monoclinic BaYAgTe3 (#11); r²SCAN+rVV10; calculated least direct gap 0.90 eV; calculated band gap with spin-orbit coupling 0.70 eV
orthorhombic Cs2KAlAs2 (#72); HSE06; calculated least direct gap 1.58 eV; calculated band gap with spin-orbit coupling 1.57 eV
monoclinic SnSbP (#12); r²SCAN+rVV10; states at Fermi level with spin-orbit coupling 0.25 per eV per atom
Tl2Cu2USe4 (C2/m); r²SCAN+rVV10; volume 24.6 Å³/atom